Compound & Symmetry & Case & Theory & Remark & Base-10 logarithm of the permeability in atoms per meter per second at 100 °C & Base-10 logarithm of the permeability in atoms per meter per second at 400 °C & Base-10 logarithm of the permeability in atoms per meter per second at 800 °C \\
\hline
Co & No. 225 & diffusion of interstitial nitrogen, ferromagnetic, 1 bar N$_2$, assuming a dilute solution and no compound formation & RPBE + harmonic transition-state theory & this method missed its lab check on diffusivities & -11.1 & 1.9 & 8.1 \\
TaB$_2$ & No. 191 & diffusion of interstitial hydrogen, in the (001) plane, along the overall fastest direction, excluding tunneling, 1 bar H$_2$ atmosphere, hypothetical dilute solution without compound formation & PBEsol + harmonic transition-state theory on rescaled r²SCAN geometries and vibrations & not checked against measurements; the real crystal is probably full of vacancies, unlike this ideal one & -20.2 & -2.8 & 5.3 \\
TiB2 & P6/mmm & O migration by the interstitial mechanism, in the fastest direction, within the (001) plane, under 1 bar of O2, as if the solution stayed dilute and no compound formed & r²SCAN + harmonic transition-state theory & not checked against measurements & -26.7 & -7.1 & 2.0 \\
Mo & No. 229 & diffusion of interstitial fluorine, P_F$_2$ = 1 bar, hypothetical dilute solution with compound formation suppressed & r²SCAN+rVV10 + harmonic transition-state theory on rescaled r²SCAN geometries and vibrations & not checked against measurements & -4.2 & 5.6 & 10.2 \\